a wurtzite Al<sub>0.67</sub>Sc<sub>0.33</sub>N(0001) capacitor with Ru(0001) electrodes under short-circuit boundary conditions (8 cation planes thick, ordered alloy with zigzag chains of the rarer cation, hcp Ru strained to fit the film, abrupt single-domain model, with 1/3 N added for each outermost cation at its top interface) was studied in TASK on r2SCAN+rVV10 geometries (remark: not checked against measurements; such voltages were far off in lab checks, mostly with the wrong sign), where its internal bias voltage at zero displacement field (top minus bottom electron barrier height) equals 0.44 V.